{"compound": "vacuum-separated Hf0.5Zr0.5O2 (101) slab containing 7 cation planes and constructed from the nonpolar orthorhombic structure (space group Pbcn)", "system": "indexed on a 4.9 × 5.7 × 5.2 Å cell, Hf and Zr in alternate planes, bare", "method": "r2SCAN+rVV10", "remark": "not checked against measurements; the k-mesh can miss a band edge", "electron affinity from the bulk CBM, averaged over both surfaces [eV]": 1.94}
{"compound": "freestanding polar orthorhombic (Pmn2_1) HfO2 (101) slab with 6 cation layers", "system": "indexed on a 3.4 × 5.1 × 3.8 Å cell, with 1 × (F⁻ added on the positive face and O replaced by F on the negative face) per 26 Å² cell", "method": "HSE06 on r2SCAN+rVV10 geometries", "remark": "not checked against measurements; it may have no barrier to the lower form; only metastable; the k-mesh can miss a band edge", "bulk-based EA of the positively polarized surface [eV]": 2.30, "Eea relative to the bulk conduction-band edge (negatively polarised face) [eV]": 2.20}
{"compound": "substrate-free ZrO2 film with a thickness of 5 cation layers, cut parallel to the (111) plane of the polar Pca21 crystal", "system": "polar axis c, with 1 × (3 O replaced by 2 N) on each face per 46 Å² cell", "method": "r2SCAN+rVV10", "remark": "not checked against measurements; it may have no barrier to the lower form; only metastable; the k-mesh can miss a band edge", "bulk-based EA of the positively polarized surface [eV]": 2.81, "Eea relative to the bulk conduction-band edge (negatively polarised face) [eV]": 2.64}
{"compound": "unsupported orthorhombic TiO2(100) film (α-PbO2 type, Pbcn, 8 cation layers)", "system": "indexed on a 4.5 × 5.5 × 4.9 Å cell, bare", "method": "one-shot HSE06 on r2SCAN+rVV10 orbitals and geometries", "remark": "not checked against measurements; one-shot gaps come out too wide in this compound; the k-mesh can miss a band edge", "χ (mean of both faces) [eV]": 4.22, "calculated band-gap energy (counting any surface states) [eV]": 4.62}